Calculated properties

r²SCAN run on YSc2Al3N6 in P2/m, no. 10 (remark: doubtful: it includes the strain energy of another functional's geometry) finished: YSc5N6–YAl5N6 mixing energy (P2/m endmembers as reference) = 165.1 meV atom⁻¹